Computed values

Task: estimate the HISS result for the O-site F dopant in a-InGaZnO4 (O site originally coordinated by two Ga (1.86, 1.90 Å), one Zn (2.06 Å) and one In (2.29 Å)) (remark: a learned potential made the glass; not checked against measurements; one site in one model).
Answer: Fermi level, counted upwards from the conduction band minimum, at which the ion takes two electrons and parts into a neutral O vacancy and a distant ion (charge +1) 0.27 eV